barite-type BaBeF$_{4}$ | r²SCAN | conduction-band effective mass along b: 0.47 m_e | electron effective mass along a: 0.59 m_e | electron m* (∥ c): 0.61 m_e
Ruddlesden–Popper Ba$_{3}$Sn$_{2}$O$_{7}$ | r²SCAN | electron effective mass in the ab plane: 0.33 m_e | electron m* (∥ c): 0.61 m_e
KAc2NbO6 (space group C2/m) | r²SCAN | conduction-band effective mass along b: 1.1 m_e | m$_{e}$* at 3° from [10−1]: 2.8 m_e | m$_{e}$* at 18° from [101]: 8.2 m_e
Rb$_{2}$K$_{2}$P$_{3}$ (space group Cmcm) | r²SCAN+rVV10 | electron effective mass along a: 0.36 m_e | electron m* (∥ c): 1.1 m_e | conduction-band effective mass along b: 24 m_e
NaLiPuBr6 (space group P-31c) | r²SCAN+rVV10 | electron effective mass in the ab plane: 28 m_e | electron m* (∥ c): 6.8 m_e
C$_{6}$H$_{4}$N$_{4}$O$_{2}$Zn (space group P2$_{1}$2$_{1}$2$_{1}$) | r²SCAN+rVV10 | conduction-band effective mass along b: 4.3 m_e | electron m* (∥ c): 9.9 m_e | electron effective mass along a: 14 m_e
Ca$_{3}$Mg$_{2}$Cu$_{2}$Sb$_{4}$ (space group P-3m1) | r²SCAN+rVV10 | electron effective mass in the ab plane: 0.25 m_e | electron m* (∥ c): 2.1 m_e
gammaII-Li$_{2}$FeSiO$_{4}$ | r²SCAN+U | electron m* (∥ c): 0.60 m_e | electron effective mass along a: 0.61 m_e | conduction-band effective mass along b: 0.85 m_e
NbVRu$_{2}$Sb$_{2}$ (space group Pm) | r²SCAN | out-of-plane (⊥ ab) electron effective mass m*: 0.46 m_e | conduction-band effective mass along b: 0.50 m_e | electron effective mass along a: 0.51 m_e
MnAs$_{2}$O$_{4}$ (space group P4$_{2}$/mbc) | r²SCAN+U | electron effective mass in the ab plane: 1.3 m_e | electron m* (∥ c): 0.79 m_e
Sr$_{3}$TiV$_{2}$O$_{9}$ (space group C2) | r²SCAN+U | conduction-band effective mass along b: 0.55 m_e | m$_{e}$* at 20° from [101]: 0.96 m_e | electron effective mass along [10−1]: 41 m_e
MgCrSi$_{2}$O$_{6}$ (space group P2$_{1}$/c) | r²SCAN+U | conduction-band effective mass along b: 8.4 m_e | m$_{e}$* at 24° from [101]: 11 m_e | m$_{e}$* at 9° from [10−1]: 20 m_e